Calculated properties

Crystal  System  Functional  Result
(111) surface of L1_2 Al₃Lu with one O adatom per cell  120 Å² surface cell  r2SCAN  mean Al-O bond length between added atoms and the substrate 1.82 Å; mean Lu-O bond length between added atoms and the substrate 2.13 Å
O/RhAl(110), CsCl-type substrate, O coverage of 8.0 atoms/nm² after random deposition and anneal  mean of 2 samples, 100 Å² surface cell  r2SCAN  mean Al-O bond length between added atoms and the substrate 1.77 Å; mean Rh-O bond length between added atoms and the substrate 2.31 Å
Al-terminated θ-CuAl2(001) with one adsorbed O atom per cell  144 Å² surface cell  r2SCAN  mean Al-O bond length between added atoms and the substrate 1.86 Å
face-centered cubic Al(100) with one adsorbed O atom in each surface cell  128 Å² surface cell  r2SCAN  mean Al-O bond length between added atoms and the substrate 1.86 Å
Os2Al3-type Ru2Al3(110) with one adsorbed O atom per cell  155 Å² surface cell  r2SCAN  mean Al-O bond length between added atoms and the substrate 1.78 Å; mean Ru-O bond length between added atoms and the substrate 2.14 Å